DFT results

ωB97X-D3(BJ) gives the transition state of the gas-phase abstraction WOF4 + SiCl3 → WOF3 + SiCl3F (doublet path) a W-F distance (breaking bond) of 1.92 Å, a W-F Mayer bond order (breaking bond) of 0.75, a Si-F distance (forming bond) of 2.29 Å and a Si-F Mayer bond order (forming bond) of 0.23.